DFT results

Q: What does transition-state theory on RPBE with PBEsol's prefactor give for an isolated P adatom on Pd(111) (remark: the same calculation in r2SCAN+rVV10 missed its lab check on barriers; the slab's magnetism may be an artefact)?
A: The adatom hop rate per path along the easy diffusion direction at 25 °C is 3.6e+08 s⁻¹, the adatom hop rate per path along the easy diffusion direction at 100 °C is 2.6e+09 s⁻¹, the adatom hop rate per path along the easy diffusion direction at 250 °C is 2.4e+10 s⁻¹ and the adatom hop rate per path along the easy diffusion direction at 400 °C is 8.2e+10 s⁻¹.

Q: What does transition-state theory on PBEsol with r2SCAN+rVV10's prefactor give for an isolated W adatom on Au(111) under 1.5% biaxial tensile strain (remark: not checked against measurements; the adatom is metastable, as it's lower once it enters or rearranges the surface; only a scale, as the barrier is under 3 kT)?
A: The adatom hop rate per path along the easy diffusion direction at 400 °C is 2.2e+11 s⁻¹.

Q: What does transition-state theory on r2SCAN+rVV10 give for an isolated Pd adatom on Re(0001) (remark: this method missed its lab check on barriers)?
A: The adatom hop rate per path along the easy diffusion direction at 25 °C is 1.8e+06 s⁻¹, the adatom hop rate per path along the easy diffusion direction at 100 °C is 3.2e+07 s⁻¹, the adatom hop rate per path along the easy diffusion direction at 250 °C is 8.1e+08 s⁻¹ and the adatom hop rate per path along the easy diffusion direction at 400 °C is 4.9e+09 s⁻¹.

Task: estimate the transition-state theory on PBEsol result for a single Ir adatom on Pt(111) under 3% of biaxial tension (remark: not checked against measurements; functionals disagree on its spin).
Answer: adatom hop rate per path along the easy diffusion direction at 25 °C 19 s⁻¹, adatom hop rate per path along the easy diffusion direction at 100 °C 3600 s⁻¹, adatom hop rate per path along the easy diffusion direction at 250 °C 1.4e+06 s⁻¹ and adatom hop rate per path along the easy diffusion direction at 400 °C 3.7e+07 s⁻¹

Q: What does transition-state theory on RPBE with r2SCAN+rVV10's prefactor give for an isolated Mn adatom on Ir(100) (remark: the same calculation in r2SCAN+rVV10 missed its lab check on barriers)?
A: The adatom hop rate per path along the easy diffusion direction at 25 °C is 5.4 s⁻¹, the adatom hop rate per path along the easy diffusion direction at 100 °C is 1300 s⁻¹, the adatom hop rate per path along the easy diffusion direction at 250 °C is 660000 s⁻¹ and the adatom hop rate per path along the easy diffusion direction at 400 °C is 2.1e+07 s⁻¹.

Task: estimate the transition-state theory on RPBE result for a single Ru adatom on a 2-ML pseudomorphic Mo film on Ru(0001) (remark: not checked against measurements; the search for paths was incomplete; a lower route may have been missed; the adatom is partly embedded, or the surface buckles under it; the added element's arrangement is assumed; the prefactor is assumed, and may be tenfold off).
Answer: adatom hop rate per path along the easy diffusion direction at 25 °C 1.7e+06 s⁻¹, adatom hop rate per path along the easy diffusion direction at 100 °C 4.5e+07 s⁻¹, adatom hop rate per path along the easy diffusion direction at 250 °C 2e+09 s⁻¹ and adatom hop rate per path along the easy diffusion direction at 400 °C 1.7e+10 s⁻¹

Task: estimate the transition-state theory on RPBE with r2SCAN+rVV10's prefactor result for an isolated Co adatom on Mo(211) (remark: the same calculation in r2SCAN+rVV10 missed its lab check on barriers; functionals disagree on its spin).
Answer: adatom hop rate per path along the easy diffusion direction at 25 °C 33000 s⁻¹, adatom hop rate per path along the easy diffusion direction at 100 °C 1.3e+06 s⁻¹, adatom hop rate per path along the easy diffusion direction at 250 °C 7.8e+07 s⁻¹ and adatom hop rate per path along the easy diffusion direction at 400 °C 7.7e+08 s⁻¹

Q: What does transition-state theory on rev-vdW-DF2 give for Ge adatom on θ-TaN(0001) with 1 ML NH at the next N sites (remark: the same calculation in r2SCAN+rVV10 missed its lab check on barriers; an idealized termination)?
A: The adatom hop rate per path along the easy diffusion direction at 25 °C is 200000 s⁻¹, the adatom hop rate per path along the easy diffusion direction at 100 °C is 6e+06 s⁻¹, the adatom hop rate per path along the easy diffusion direction at 250 °C is 2.9e+08 s⁻¹ and the adatom hop rate per path along the easy diffusion direction at 400 °C is 2.5e+09 s⁻¹.

Task: estimate the transition-state theory on PBEsol result for Co/Ru(2 ML)/Cu(111) (single adatom, pseudomorphic film) (remark: not checked against measurements; the adatom is partly embedded, or the surface buckles under it; probably depends on the cell's size; the added element's arrangement is assumed).
Answer: adatom hop rate per path along the easy diffusion direction at 25 °C 0.014 s⁻¹, adatom hop rate per path along the easy diffusion direction at 100 °C 11 s⁻¹, adatom hop rate per path along the easy diffusion direction at 250 °C 21000 s⁻¹ and adatom hop rate per path along the easy diffusion direction at 400 °C 1.4e+06 s⁻¹

Q: What does transition-state theory on r2SCAN+rVV10 give for a single Fe adatom on Zn(0001) (remark: this method missed its lab check on barriers; only a scale, as the barrier is under 3 kT)?
A: The adatom hop rate per path along the easy diffusion direction at 25 °C is 3.8e+11 s⁻¹, the adatom hop rate per path along the easy diffusion direction at 100 °C is 5.7e+11 s⁻¹, the adatom hop rate per path along the easy diffusion direction at 250 °C is 8.9e+11 s⁻¹ and the adatom hop rate per path along the easy diffusion direction at 400 °C is 1.1e+12 s⁻¹.

Task: estimate the transition-state theory on r2SCAN+rVV10 result for a single Ru adatom on one-layer MoTe2 (remark: this method missed its lab check on barriers; the adatom is metastable, as it's lower once it enters or rearranges the surface).
Answer: adatom hop rate per path along the easy diffusion direction at 25 °C 0.0071 s⁻¹, adatom hop rate per path along the easy diffusion direction at 100 °C 7.2 s⁻¹, adatom hop rate per path along the easy diffusion direction at 250 °C 19000 s⁻¹ and adatom hop rate per path along the easy diffusion direction at 400 °C 1.5e+06 s⁻¹

Task: estimate the transition-state theory on r2SCAN+rVV10 with PBEsol's prefactor result for an isolated Ge adatom on Rh(111) (remark: this method missed its lab check on barriers; the slab's magnetism may be an artefact).
Answer: adatom hop rate per path along the easy diffusion direction at 25 °C 3.4e+08 s⁻¹, adatom hop rate per path along the easy diffusion direction at 100 °C 2e+09 s⁻¹, adatom hop rate per path along the easy diffusion direction at 250 °C 1.6e+10 s⁻¹ and adatom hop rate per path along the easy diffusion direction at 400 °C 4.9e+10 s⁻¹

Q: What does transition-state theory on rev-vdW-DF2 give for one Na adatom on a bare (001)-oriented surface of the tetragonal W2N polymorph with the β-Mo2N crystal structure (remark: the same calculation in r2SCAN+rVV10 missed its lab check on barriers; the surface is metastable, as it has a lower form)?
A: The adatom hop rate per path along the easy diffusion direction at 25 °C is 9.9e+09 s⁻¹, the adatom hop rate per path along the easy diffusion direction at 100 °C is 2.9e+10 s⁻¹ and the adatom hop rate per path along the easy diffusion direction at 250 °C is 1e+11 s⁻¹.

Q: What does transition-state theory on HSE06//r2SCAN+rVV10 with r2SCAN+rVV10's prefactor give for an isolated In atom adsorbed on the basal plane of single-layer 1T-PtSe2 (remark: the same calculation in r2SCAN+rVV10 missed its lab check on barriers; may depend on the cell and k-mesh; only a scale, as the barrier is under 3 kT)?
A: The adatom hop rate per path along the easy diffusion direction at 250 °C is 1.1e+11 s⁻¹ and the adatom hop rate per path along the easy diffusion direction at 400 °C is 2e+11 s⁻¹.

Q: What does transition-state theory on HSE06//r2SCAN+rVV10 with r2SCAN+rVV10's prefactor give for a lone iridium adatom on a hexagonal BN monolayer (remark: the same calculation in r2SCAN+rVV10 missed its lab check on barriers; functionals disagree on its spin)?
A: The adatom hop rate per path along the easy diffusion direction at 25 °C is 1.2e+11 s⁻¹.

Q: What does transition-state theory on rev-vdW-DF2 with r2SCAN+rVV10's prefactor give for a Hf monomer on the bare WC(0001) surface with W termination (remark: the same calculation in r2SCAN+rVV10 missed its lab check on barriers)?
A: The adatom hop rate per path along the easy diffusion direction at 25 °C is 3.3e+09 s⁻¹, the adatom hop rate per path along the easy diffusion direction at 100 °C is 1.1e+10 s⁻¹ and the adatom hop rate per path along the easy diffusion direction at 250 °C is 4.6e+10 s⁻¹.

Task: estimate the transition-state theory on RPBE with rev-vdW-DF2's prefactor result for Na/β-Mo2N(001) (single adatom, clean surface) (remark: the same calculation in r2SCAN+rVV10 missed its lab check on barriers; only a scale, as the barrier is under 3 kT).
Answer: adatom hop rate per path along the easy diffusion direction at 250 °C 1.3e+11 s⁻¹ and adatom hop rate per path along the easy diffusion direction at 400 °C 2.4e+11 s⁻¹

Q: What does transition-state theory on PBEsol give for a single H adatom on monolayer 1T-PtS2 (remark: the same calculation in r2SCAN+rVV10 missed its lab check on barriers; the prefactor is assumed, and may be tenfold off)?
A: The adatom hop rate per path along the easy diffusion direction at 25 °C is 63000 s⁻¹, the adatom hop rate per path along the easy diffusion direction at 100 °C is 3.2e+06 s⁻¹, the adatom hop rate per path along the easy diffusion direction at 250 °C is 3e+08 s⁻¹ and the adatom hop rate per path along the easy diffusion direction at 400 °C is 4e+09 s⁻¹.

Task: estimate the transition-state theory on rev-vdW-DF2 with r2SCAN+rVV10's prefactor result for a single Y adatom on clean AlN(10-10) (remark: the same calculation in r2SCAN+rVV10 missed its lab check on barriers).
Answer: adatom hop rate per path along the easy diffusion direction at 25 °C 2.0 s⁻¹, adatom hop rate per path along the easy diffusion direction at 100 °C 630 s⁻¹, adatom hop rate per path along the easy diffusion direction at 250 °C 450000 s⁻¹ and adatom hop rate per path along the easy diffusion direction at 400 °C 1.7e+07 s⁻¹

Q: What does transition-state theory on PBEsol give for an isolated Mn adatom on Hf(0001) (remark: the same calculation in r2SCAN+rVV10 missed its lab check on barriers; the adatom is metastable, as it's lower once it enters or rearranges the surface; only a scale, as the barrier is under 3 kT)?
A: The adatom hop rate per path along the easy diffusion direction at 25 °C is 2.4e+11 s⁻¹, the adatom hop rate per path along the easy diffusion direction at 100 °C is 3.6e+11 s⁻¹, the adatom hop rate per path along the easy diffusion direction at 250 °C is 5.6e+11 s⁻¹ and the adatom hop rate per path along the easy diffusion direction at 400 °C is 7.2e+11 s⁻¹.

Task: estimate the transition-state theory on r2SCAN+rVV10 result for Sn on C(111) diamond fully capped with H (one per top C atom), single-adatom limit (remark: this method missed its lab check on barriers; the search for paths was incomplete; the prefactor is assumed, and may be tenfold off; only a scale, as the barrier is under 3 kT).
Answer: adatom hop rate per path along the easy diffusion direction at 25 °C 1.9e+12 s⁻¹, adatom hop rate per path along the easy diffusion direction at 100 °C 3.1e+12 s⁻¹, adatom hop rate per path along the easy diffusion direction at 250 °C 5.6e+12 s⁻¹ and adatom hop rate per path along the easy diffusion direction at 400 °C 8.4e+12 s⁻¹

Q: What does transition-state theory on r2SCAN+rVV10 give for a single H adatom on monolayer 1T-SnS2 (remark: this method missed its lab check on barriers; may depend on the cell and k-mesh)?
A: The adatom hop rate per path along the easy diffusion direction at 25 °C is 2.7e+07 s⁻¹, the adatom hop rate per path along the easy diffusion direction at 100 °C is 3.4e+08 s⁻¹, the adatom hop rate per path along the easy diffusion direction at 250 °C is 6.3e+09 s⁻¹ and the adatom hop rate per path along the easy diffusion direction at 400 °C is 3.3e+10 s⁻¹.

Task: estimate the transition-state theory on RPBE with r2SCAN+rVV10's prefactor result for an isolated Pd adatom on Al(100) (remark: the same calculation in r2SCAN+rVV10 missed its lab check on barriers; the adatom is partly embedded, or the surface buckles under it).
Answer: adatom hop rate per path along the easy diffusion direction at 25 °C 2.3e-07 s⁻¹, adatom hop rate per path along the easy diffusion direction at 100 °C 0.0018 s⁻¹, adatom hop rate per path along the easy diffusion direction at 250 °C 49 s⁻¹ and adatom hop rate per path along the easy diffusion direction at 400 °C 14000 s⁻¹

Q: What does transition-state theory on PBEsol with r2SCAN+rVV10's prefactor give for an isolated Na atom adsorbed on the basal plane of single-layer 1T-ZrS2 (remark: the same calculation in r2SCAN+rVV10 missed its lab check on barriers; only a scale, as the barrier is under 3 kT)?
A: The adatom hop rate per path along the easy diffusion direction at 400 °C is 2.8e+11 s⁻¹.